DFT results

[optB88-vdW//rev-vdW-DF2] SiH3SiH2 adsorbed on Mo(321) precovered with 1.8 acac per nm², 1.67 nm² cell, acac: acetylacetonate (remark: the same calculation in rev-vdW-DF2 missed its lab check on clean surfaces; an adsorbate has partly split; an adsorbed state may be short-lived; the layer has a lower arrangement that the search missed; the clean surface was searched harder than the layer; the clean surface's cell may differ in width): weakening of adsorption relative to the clean surface (positive if weaker) = 0.87 eV
[optB88-vdW//rev-vdW-DF2] HCHO/Ru(0001) precovered with p-cymene at a density of 0.6 nm⁻², 1.59 nm² cell, cymene: p-cymene (remark: the same calculation in rev-vdW-DF2 missed its lab check on clean surfaces; the clean surface's cell may differ in width): weakening of adsorption relative to the clean surface (positive if weaker) = -0.08 eV
[r2SCAN+rVV10//rev-vdW-DF2] OH adsorbate on Rh(211) precovered with ethylcyclopentadienyl at an areal density of 1.7 nm⁻², periodic surface cell of 1.78 square nanometres (remark: the same calculation in rev-vdW-DF2 missed its lab check on clean surfaces; the slab's lower magnetic state isn't used; the clean surface's cell may differ in width): weakening of adsorption relative to the clean surface (positive if weaker) = 0.01 eV